DFT results

1. amorphous InGaZnO4 with a low mass density of 5.24 g cm⁻³, O atom (neighbours Ga at 1.84 Å (which has 4 O), Zn at 1.88 Å (3 O), In at 2.15 Å (5 O); 2.98 Å from the defect) at an O vacancy (charge +2; the missing O was bonded to 1 In, 1 Ga and 1 Zn; nearest metals In at 2.2 Å, Zn at 2.2 Å, Ga at 2.8 Å, Zn at 3.1 Å and In at 3.5 Å), broadened by 1 eV, energy scale aligned to the experimental peak of ZnO: r2SCAN with half a core hole (remark: such values missed their lab check; a learned potential made the glass; includes a lasting rearrangement of the glass) onset energy of the oxygen K-edge NEXAFS spectrum at the 0.25 Mb level 532.05 eV, O K-edge XAS intensity-weighted average energy (IWAE, 528–548 eV) 538.87 eV, location of the 1st of 3 maxima in the O K-edge absorption cross-section 533.7 eV, photon energy of O K-edge absorption peak 2 of 3 536.6 eV, O K-edge absorption peak energy (3rd of 3 peaks) 543.6 eV